Simulation summary

According to B3LYP, monoclinic Ba2ZnV2O8 (P21/c, monoclinic) (based on the r2SCAN crystal structure) has a calculated minimum direct energy gap of 5.43 eV. At the vdW-DF3-opt2 level, γ-copper iodide shows a TO(Γ) frequency of 133 cm^-1. As measured, CuI (F-43m) has a zone-centre TO phonon of 124 cm⁻¹ (zincblende).